Task: estimate the DFT (r2SCAN) result for La₅ScIn₆ intermetallic [Immm, #71].
Answer: mean energy of a set of vacancies 0.92 eV

Task: estimate the r2SCAN+U result for the yttrium vanadium oxide Y₃VO₆ [R-3, #148] (remark: the magnetic order is undecided).
Answer: largest atomic moment 1.59 μB, magnetisation 0.17 T and lead of parallel spins over the best other order 0.0 meV per magnetic atom

Q: What does DFT (r2SCAN) give for the titanium tin oxide TiSn₇O₁₆ [Immm, #71]?
A: The depth of the self-trapped hole's level is 1.37 eV and the hole self-trapping energy is 0.29 eV.

Task: estimate the r2SCAN+U result for ScWO4 [P2/c].
Answer: density 7.08 g/cm³